Compound; Space group; Theory; Volume per atom [Å³/atom]
Mg₃Li₂Ge₂; Ibam; r²SCAN; 19
Rh₄YSi₂; P4₂/mnm; GGA-PBE; 16
Tl2SiOF4; P4/mbm; r²SCAN; 16
TiTaS; P4/nmm; r2SCAN+rVV10; 17